{"compound": "rucklidgeite (PbBi2Te4)", "system": "freestanding sheet, 1 monolayer", "method": "DFT-HSE06", "electron affinity (EA) [eV]": 4.3}
{"compound": "(10-11)-oriented silicon-XII surface", "system": "H-terminated 5.8 Å slab", "method": "DFT (LDA)", "electron affinity (EA) [eV]": 3.6}
{"compound": "HfSSe", "system": "neutral Hf vacancy (next to 1 S and 5 Se) in a sheet, 27-atom cell", "method": "DFT-r2SCAN", "remark": "doubtful", "electron affinity (EA) [eV]": 4.7}
{"compound": "BaAg2TiSe4 (barium silver titanium selenide)", "space_group": "No. 23", "system": "(001) slab, d_slab = 12.6 Å", "method": "DFT-PBEsol", "electron affinity (EA) [eV]": 4.3}
{"compound": "(110)-oriented rock salt lithium chloride surface", "space_group": "No. 225", "system": "d_slab = 14.6 Å", "method": "DFT-PBE", "electron affinity (EA) [eV]": 1.6}
{"compound": "Pt4Tl2Bi3I3 (platinum thallium bismuth iodide)", "space_group": "No. 8", "system": "freestanding sheet, 1 monolayer", "method": "r²SCAN+D3(BJ)", "remark": "doubtful", "electron affinity (EA) [eV]": 3.5}
{"compound": "(100)-oriented theta-alumina surface", "space_group": "No. 12", "system": "d_slab = 22.9 Å", "measured": "Al2O3 (phase not stated): electron affinity = 1.92 eV", "method": "revPBE+D3(BJ)", "electron affinity (EA) [eV]": 2.4}
{"compound": "(110)-oriented GeSiO4 surface", "space_group": "No. 109", "system": "d_slab = 6.5 Å", "method": "DFT-r2SCAN", "electron affinity (EA) [eV]": 5.4}
{"compound": "(11-20)-oriented Cd2SeTe surface", "space_group": "No. 156", "system": "d_slab = 6.8 Å", "method": "DFT-PBE", "electron affinity (EA) [eV]": 4.0}
{"compound": "(110)-oriented calcium hydride fluoride surface", "space_group": "No. 216", "system": "d_slab = 9.7 Å", "method": "DFT-PBE", "electron affinity (EA) [eV]": 1.0}
{"compound": "Cr2Cl3Br3", "space_group": "R3", "system": "sheet, 1 layer", "method": "MS2", "remark": "doubtful", "electron affinity (EA) [eV]": 4.2}
{"compound": "InGaAlN3 (indium gallium aluminum nitride)", "space_group": "No. 8", "system": "(010) slab, d_slab = 9.7 Å", "method": "PBE+D3(BJ)", "electron affinity (EA) [eV]": 4.2}
{"compound": "(11-20)-oriented cadmium metagermanate surface", "space_group": "No. 167", "system": "d_slab = 5.3 Å", "method": "DFT-r2SCAN", "electron affinity (EA) [eV]": 4.7}
{"compound": "(010)-oriented Al4P2AsSb surface", "space_group": "No. 8", "system": "d_slab = 10.1 Å", "method": "DFT-PBE", "electron affinity (EA) [eV]": 4.5}
{"compound": "TiSnS4 (titanium tin sulfide)", "space_group": "No. 74", "system": "(110) slab, d_slab = 7.5 Å", "method": "DFT (LDA)", "electron affinity (EA) [eV]": 5.7}
{"compound": "Sb4AsTe4Br", "space_group": "No. 8", "system": "freestanding sheet, 1 monolayer", "method": "vdW-DF-cx", "remark": "doubtful", "electron affinity (EA) [eV]": 4.5}